crystal	system	method	remark	result
amorphous GeO2	reaction Ge-O + HF → Ge-F + H-O of one molecule with one Ge-O bond, at one 1.75 Å bond picked as typical, with the attacked Ge bonded to 4 O, and the leaving O to 2 Ge at an angle of 132° to the bond, at the transition state	r2SCAN+rVV10	a learned potential made the glass; other bonds change too; the attacked bond doesn't fully break	Ge–O distance (attacked atom to leaving atom) 1.86 Å; Ge–F distance (attacked atom to the molecule's F) 2.75 Å; F–H distance (F from the molecule, H the transferred atom) 1.21 Å; r(leaving O···transferred H) 1.14 Å
silanol-terminated SiO2 (α-cristobalite, (101) face) with 4.9 single ≡Si–OH sites per nm²	N atom (in C9H23HfN2O; bonded to 2 C and Hf; one of 2 alike) of the adsorbed product of the step O-Hf(NEtMe)3* + iPrOH → O-Hf(NEtMe)2(OiPr)* + HNEtMe (earlier: Hf(NEtMe)4 binds at O-H and loses NEtMe as HNEtMe), at a coverage of 0.61/nm²	r2SCAN ΔSCF on r2SCAN+rVV10 geometries	its lab check passed, but had no case like this; the product may have lower forms	N 1s XPS binding energy referred to the vacuum level of the surface before adsorption and calibrated to a single measured peak 402.64 eV